β-Si3N4 (P63/m), Na on Si's site, charge -3, no free-carrier scattering, 1e20 defects/cm³ | PBEsol (partly with r2SCAN force constants) + T-matrix and Boltzmann transport (remark: the same calculation in r2SCAN missed its lab check on dopants that give free carriers; the defect's scattering is probably a little low; this method makes the pure crystal's conductivity far too high) | mode-averaged phonon-defect scattering rate at ν = 2 THz: 8.7 ns⁻¹ | mode-averaged phonon-defect scattering rate at ν = 3 THz: 140 ns⁻¹ | mode-averaged phonon-defect scattering rate at ν = 4 THz: 170 ns⁻¹ | mode-averaged phonon-defect scattering rate at ν = 6 THz: 290 ns⁻¹ | mode-averaged phonon-defect scattering rate at ν = 8 THz: 220 ns⁻¹ | mode-averaged phonon-defect scattering rate at ν = 12 THz: 170 ns⁻¹
aluminum nitride AlN, substitutional tantalum on the aluminum site (Ta_Al), N_defect = 1e20 cm^-3, charge state +2, free-carrier scattering omitted | PBEsol (partly with r2SCAN force constants) + T-matrix and Boltzmann transport (remark: the same calculation in r2SCAN missed its lab check on dopants that give free carriers; the defect's scattering is probably a little low) | mode-averaged phonon-defect scattering rate at ν = 2 THz: 11 ns⁻¹ | mode-averaged phonon-defect scattering rate at ν = 3 THz: 290 ns⁻¹ | mode-averaged phonon-defect scattering rate at ν = 4 THz: 400 ns⁻¹ | mode-averaged phonon-defect scattering rate at ν = 6 THz: 98 ns⁻¹ | mode-averaged phonon-defect scattering rate at ν = 8 THz: 100 ns⁻¹ | mode-averaged phonon-defect scattering rate at ν = 12 THz: 120 ns⁻¹
gallium nitride GaN, substitutional tungsten on the gallium site (W_Ga), N_defect = 1e20 cm^-3, charge state +3, free-carrier scattering omitted | r2SCAN + T-matrix and Boltzmann transport (remark: this method missed its lab check on dopants that give free carriers; the defect's scattering is probably a little low) | mode-averaged phonon-defect scattering rate at ν = 1 THz: 0.19 ns⁻¹ | mode-averaged phonon-defect scattering rate at ν = 1.5 THz: 1.1 ns⁻¹ | mode-averaged phonon-defect scattering rate at ν = 2 THz: 4.0 ns⁻¹ | mode-averaged phonon-defect scattering rate at ν = 3 THz: 38 ns⁻¹ | mode-averaged phonon-defect scattering rate at ν = 4 THz: 100 ns⁻¹ | mode-averaged phonon-defect scattering rate at ν = 6 THz: 100 ns⁻¹
3C-SiC (F4̄3m), substitutional indium on the silicon site (In_Si), N_defect = 1e20 cm^-3, charge state -1, free-carrier scattering omitted | r2SCAN + T-matrix and Boltzmann transport (remark: this method missed its lab check on dopants that give free carriers; the defect's scattering is probably a little low) | mode-averaged phonon-defect scattering rate at ν = 2 THz: 1.1 ns⁻¹ | mode-averaged phonon-defect scattering rate at ν = 3 THz: 13 ns⁻¹ | mode-averaged phonon-defect scattering rate at ν = 4 THz: 290 ns⁻¹ | mode-averaged phonon-defect scattering rate at ν = 6 THz: 110 ns⁻¹ | mode-averaged phonon-defect scattering rate at ν = 8 THz: 66 ns⁻¹ | mode-averaged phonon-defect scattering rate at ν = 12 THz: 69 ns⁻¹
cubic diamond (C), substitutional palladium (Pd_C), net charge +1, 1 unpaired e⁻, 1E20 defects/cc, free-carrier scattering omitted | HSE06 (partly with r2SCAN force constants) + T-matrix and Boltzmann transport (remark: the same calculation in r2SCAN missed its lab check on dopants that give free carriers; leaves out scattering by the defect's spin or reorientation; rough, as its spin state depends on the k-points) | mode-averaged phonon-defect scattering rate at ν = 4 THz: 370 ns⁻¹ | mode-averaged phonon-defect scattering rate at ν = 6 THz: 420 ns⁻¹ | mode-averaged phonon-defect scattering rate at ν = 8 THz: 53 ns⁻¹ | mode-averaged phonon-defect scattering rate at ν = 12 THz: 100 ns⁻¹ | mode-averaged phonon-defect scattering rate at ν = 16 THz: 150 ns⁻¹ | mode-averaged phonon-defect scattering rate at ν = 24 THz: 120 ns⁻¹
zinc-blende GaAs (F-43m), Ca on Ga's site, charge -1, no free-carrier scattering, 1e20 defects/cm³ | PBEsol (partly with r2SCAN force constants) + T-matrix and Boltzmann transport (remark: the same calculation in r2SCAN missed its lab check on dopants that give free carriers; the defect's scattering is probably a little low; from a small supercell, whose images affect the defect strongly) | mode-averaged phonon-defect scattering rate at ν = 0.5 THz: 0.39 ns⁻¹ | mode-averaged phonon-defect scattering rate at ν = 1 THz: 53 ns⁻¹ | mode-averaged phonon-defect scattering rate at ν = 1.5 THz: 59 ns⁻¹ | mode-averaged phonon-defect scattering rate at ν = 2 THz: 85 ns⁻¹ | mode-averaged phonon-defect scattering rate at ν = 3 THz: 54 ns⁻¹ | mode-averaged phonon-defect scattering rate at ν = 4 THz: 6.7 ns⁻¹
zinc oxide ZnO, substitutional arsenic on the oxygen site (As_O), charge 0, 1 unpaired e⁻, defect conc. 1E20/cm³ | PBEsol (partly with r2SCAN force constants) + T-matrix and Boltzmann transport (remark: the same calculation in r2SCAN missed its lab check; leaves out scattering by the defect's spin or reorientation; sensitive to a small gap between the defect's levels) | mode-averaged phonon-defect scattering rate at ν = 1.5 THz: 80 ns⁻¹ | mode-averaged phonon-defect scattering rate at ν = 2 THz: 150 ns⁻¹ | mode-averaged phonon-defect scattering rate at ν = 3 THz: 72 ns⁻¹ | mode-averaged phonon-defect scattering rate at ν = 4 THz: 65 ns⁻¹
Ge, substitutional platinum (Pt_Ge), neutral charge state, defect density 1×10²⁰ cm⁻³ | HSE06 (partly with r2SCAN force constants) + T-matrix and Boltzmann transport (remark: the same calculation in r2SCAN missed its lab check; rough, as its electronic state depends on the k-points; rough, as an atom is too loosely held to be harmonic; the force constants are rough) | mode-averaged phonon-defect scattering rate at ν = 0.5 THz: 69 ns⁻¹ | mode-averaged phonon-defect scattering rate at ν = 1 THz: 24 ns⁻¹ | mode-averaged phonon-defect scattering rate at ν = 1.5 THz: 37 ns⁻¹ | mode-averaged phonon-defect scattering rate at ν = 2 THz: 110 ns⁻¹ | mode-averaged phonon-defect scattering rate at ν = 3 THz: 82 ns⁻¹ | mode-averaged phonon-defect scattering rate at ν = 4 THz: 31 ns⁻¹
corundum (Al₂O₃), substitutional arsenic on the oxygen site (As_O), charge state +5, off-site As (interstitial–vacancy-like), free-carrier scattering neglected, defect concentration 1×10²⁰ cm⁻³ | HSE06 (partly with r2SCAN force constants) + T-matrix and Boltzmann transport (remark: the same calculation in r2SCAN missed its lab check on dopants that give free carriers; the defect's scattering is probably a little low; rough, as an atom is too loosely held to be harmonic) | mode-averaged phonon-defect scattering rate at ν = 2 THz: 12 ns⁻¹ | mode-averaged phonon-defect scattering rate at ν = 3 THz: 290 ns⁻¹ | mode-averaged phonon-defect scattering rate at ν = 4 THz: 200 ns⁻¹ | mode-averaged phonon-defect scattering rate at ν = 6 THz: 350 ns⁻¹ | mode-averaged phonon-defect scattering rate at ν = 8 THz: 350 ns⁻¹ | mode-averaged phonon-defect scattering rate at ν = 12 THz: 320 ns⁻¹
indium arsenide InAs, substitutional calcium on the indium site (Ca_In), N_defect = 1e20 cm^-3, charge state -1, free-carrier scattering omitted | PBEsol (partly with r2SCAN force constants) + T-matrix and Boltzmann transport (remark: the same calculation in r2SCAN missed its lab check on dopants that give free carriers; the defect's scattering is probably a little low; the host's gap nearly or wholly closes in this functional) | mode-averaged phonon-defect scattering rate at ν = 0.5 THz: 0.74 ns⁻¹ | mode-averaged phonon-defect scattering rate at ν = 1 THz: 80 ns⁻¹ | mode-averaged phonon-defect scattering rate at ν = 1.5 THz: 53 ns⁻¹ | mode-averaged phonon-defect scattering rate at ν = 2 THz: 38 ns⁻¹
magnesium oxide MgO, substitutional arsenic on the oxygen site (As_O), q = +1, S = 2/2, without phonon–carrier scattering, n_def = 1×10²⁰ cm⁻³ | HSE06 (partly with r2SCAN force constants) + T-matrix and Boltzmann transport (remark: the same calculation in r2SCAN missed its lab check on dopants that give free carriers; the defect's scattering is probably a little low; leaves out scattering by the defect's spin or reorientation) | mode-averaged phonon-defect scattering rate at ν = 2 THz: 2.1 ns⁻¹ | mode-averaged phonon-defect scattering rate at ν = 3 THz: 16 ns⁻¹ | mode-averaged phonon-defect scattering rate at ν = 4 THz: 160 ns⁻¹ | mode-averaged phonon-defect scattering rate at ν = 6 THz: 230 ns⁻¹ | mode-averaged phonon-defect scattering rate at ν = 8 THz: 210 ns⁻¹ | mode-averaged phonon-defect scattering rate at ν = 12 THz: 270 ns⁻¹
cadmium telluride CdTe, substitutional zinc on the cadmium site (Zn_Cd), neutral charge state, defect density 1×10²⁰ cm⁻³ | HSE06 (partly with r2SCAN force constants) + T-matrix and Boltzmann transport (remark: the same calculation in r2SCAN missed its lab check; a lower structure may have been missed; this charge state may not be the stable one) | mode-averaged phonon-defect scattering rate at ν = 0.5 THz: 0.10 ns⁻¹ | mode-averaged phonon-defect scattering rate at ν = 1 THz: 5.3 ns⁻¹ | mode-averaged phonon-defect scattering rate at ν = 1.5 THz: 29 ns⁻¹
Si, potassium interstitial (Kᵢ), N_defect = 1e20 cm^-3, charge state +1, free-carrier scattering omitted | r2SCAN + T-matrix and Boltzmann transport (remark: this method missed its lab check on dopants that give free carriers) | mode-averaged phonon-defect scattering rate at ν = 1 THz: 0.11 ns⁻¹ | mode-averaged phonon-defect scattering rate at ν = 1.5 THz: 0.64 ns⁻¹ | mode-averaged phonon-defect scattering rate at ν = 2 THz: 2.5 ns⁻¹ | mode-averaged phonon-defect scattering rate at ν = 3 THz: 29 ns⁻¹ | mode-averaged phonon-defect scattering rate at ν = 4 THz: 110 ns⁻¹ | mode-averaged phonon-defect scattering rate at ν = 6 THz: 200 ns⁻¹
wurtzite BeO (P63mc), interstitial Li, charge +1, no free-carrier scattering, 1e20 defects/cm³ | r2SCAN + T-matrix and Boltzmann transport (remark: this method missed its lab check on dopants that give free carriers; the defect's scattering is probably a little low) | mode-averaged phonon-defect scattering rate at ν = 3 THz: 0.11 ns⁻¹ | mode-averaged phonon-defect scattering rate at ν = 4 THz: 0.38 ns⁻¹ | mode-averaged phonon-defect scattering rate at ν = 6 THz: 2.1 ns⁻¹ | mode-averaged phonon-defect scattering rate at ν = 8 THz: 7.6 ns⁻¹ | mode-averaged phonon-defect scattering rate at ν = 12 THz: 74 ns⁻¹ | mode-averaged phonon-defect scattering rate at ν = 16 THz: 100 ns⁻¹
zinc-blende InP (F-43m), C on P's site, charge -1, no free-carrier scattering, 1e20 defects/cm³ | r2SCAN + T-matrix and Boltzmann transport (remark: this method missed its lab check on dopants that give free carriers; the defect's scattering is probably a little low) | mode-averaged phonon-defect scattering rate at ν = 0.5 THz: 0.0052 ns⁻¹ | mode-averaged phonon-defect scattering rate at ν = 1 THz: 0.20 ns⁻¹ | mode-averaged phonon-defect scattering rate at ν = 1.5 THz: 4.1 ns⁻¹ | mode-averaged phonon-defect scattering rate at ν = 2 THz: 27 ns⁻¹ | mode-averaged phonon-defect scattering rate at ν = 3 THz: 85 ns⁻¹
monoclinic Ga₂O₃, substitutional germanium on the gallium site (Ge_Ga), Ga_tet site, +1 charge state, n_def = 1×10²⁰ cm⁻³, scattering by free carriers not included | r2SCAN + T-matrix and Boltzmann transport (remark: this method missed its lab check on dopants that give free carriers; the defect's scattering is probably a little low; the longest shear waves are probably too slow) | mode-averaged phonon-defect scattering rate at ν = 1 THz: 0.024 ns⁻¹